First-principles data

| Compound | Theory | Shortest N–Si bond length between adsorbate and surface [angstrom] | max. C-H bond length (adsorbate) [angstrom] | Intra-adsorbate C–N bond length [angstrom] | Intra-adsorbate N–H bond length [angstrom] |
|---|---|---|---|---|---|
| CH3NH adsorbed on Si-terminated NiSi2(111) | rev-vdW-DF2 | 1.72 | 1.11 | 1.46 | 1.02 |